Calculated properties

Task: estimate the r²SCAN+rVV10 result for LaTlSe2 (space group R-3m).
Answer: formation energy from the elements -1.65 eV atom⁻¹

Q: What does r2SCAN give for ZnRh2B2 (space group I4/mmm)?
A: The mass per unit volume is 8.95 g/cc, the energy relative to competing phases is 36 meV/atom, the cohesive energy per atom is 5.31 eV atom⁻¹ and the density of states at the Fermi energy is 0.23 per eV per atom.